Simulation summary

| formula | symmetry | method | DOS near EF (about ±0.2 eV) [states/eV per atom] |
|---|---|---|---|
| Sr2NiZnN | P4/mmm | DFT (LDA) | 0.656 |
| Sc2Cd2C | R-3m | vdW-DF2 | 0.646 |